Computed values

formula; space group; case; method; result
Ru4RhNi; P3m1, trigonal; -; PET-OMat-S (machine-learned potential); "elastic stiffness c44 111.1 GPa; VRH Poisson's ratio 0.284; aggregate compressional wave velocity V_P 6.197 km/s; v_t (polycrystal) 3.403 km/s; Debye temperature derived from elastic moduli 475.3 K"
K2Li2SrP2; R-3m, rhombohedral; -; MACE-MPA-0 (machine-learned potential); "elastic stiffness c44 3.74 GPa; VRH Poisson's ratio 0.267; aggregate compressional wave velocity V_P 3.942 km/s; v_t (polycrystal) 2.222 km/s; Debye temperature derived from elastic moduli 235.3 K"
GaAl4N2As3; I-4m2, tetragonal; -; r2SCAN; "elastic stiffness c44 75.05 GPa; VRH Poisson's ratio 0.266; empirical Vickers hardness estimate 8.862 GPa; aggregate compressional wave velocity V_P 6.587 km/s; v_t (polycrystal) 3.719 km/s; Debye temperature derived from elastic moduli 480.5 K"
Ti3Pt2NiSi3; P3m1; -; PET-OMat-S (machine-learned potential); "elastic stiffness c44 70.43 GPa; VRH Poisson's ratio 0.296; aggregate compressional wave velocity V_P 5.806 km/s; v_t (polycrystal) 3.127 km/s; Debye temperature derived from elastic moduli 410.5 K"
Zr4V5; I4/mmm, tetragonal; -; PET-OMat-S (machine-learned potential); "elastic stiffness c44 11.60 GPa; VRH Poisson's ratio 0.434; aggregate compressional wave velocity V_P 4.400 km/s; v_t (polycrystal) 1.499 km/s; Debye temperature derived from elastic moduli 194.8 K"
Zn3Sb2; P-3m1; -; MACE-MPA-0 (machine-learned potential); "elastic stiffness c44 14.38 GPa; VRH Poisson's ratio 0.350; aggregate compressional wave velocity V_P 3.239 km/s; v_t (polycrystal) 1.556 km/s; Debye temperature derived from elastic moduli 183.4 K"
SrFe2O6; P63/mcm, hexagonal; on the lattice of SrRu2O6; PBEsol; "elastic stiffness c44 28.63 GPa; maximum atom-resolved spin moment 2.345 μ_B; VRH Poisson's ratio 0.253; aggregate compressional wave velocity V_P 5.356 km/s; v_t (polycrystal) 3.078 km/s; Debye temperature derived from elastic moduli 427.0 K"
Co3Pt2Ni3; R-3m, rhombohedral; -; EAM (force field); "elastic stiffness c44 47.98 GPa; VRH Poisson's ratio 0.389; aggregate compressional wave velocity V_P 4.613 km/s; v_t (polycrystal) 1.966 km/s; Debye temperature derived from elastic moduli 293.1 K"